Calculated properties

Ti4NbAl (P21/m)
functional: r²SCAN
remark: the magnetic order is undecided
FM stabilisation energy against the most favourable competing order: -2 meV per magnetic atom

NbCo2As3 (Pnma)
functional: r2SCAN+rVV10
FM stabilisation energy against the most favourable competing order: -7 meV per magnetic atom